DFT results

Q: What does DFT (r2SCAN) give for In2Ga3As3S3 (Pmm2)?
A: The ε∞ (r2SCAN) is 7.92.